DFT results

Task: estimate the r²SCAN+rVV10 result for P63/mmc WSe2(0001) on F-43m GaAs(100), fit 2.
Answer: work of separation 0.310 J m⁻², smallest cross-interface atomic separation 3.03 Å and potential step due to the interface dipole -0.284 eV

Task: estimate the r²SCAN+rVV10 result for trigonal neodymium oxysulfide (0001) on top of cubic gallium arsenide (111)A, fit 2.
Answer: work of separation 1.34 J m⁻², smallest cross-interface atomic separation 2.00 Å and potential step due to the interface dipole -1.19 eV

Q: What does r²SCAN+rVV10 give for bcc potassium(100) on top of hexagonal zinc oxide (10-10)?
A: The smallest cross-interface atomic separation is 2.51 Å and the potential step due to the interface dipole is -2.08 eV.

Task: estimate the r²SCAN+rVV10 result for Fm-3m Pt(100) on P42/mcm AgTaF6(001), fit 3.
Answer: smallest cross-interface atomic separation 2.51 Å and potential step due to the interface dipole -0.286 eV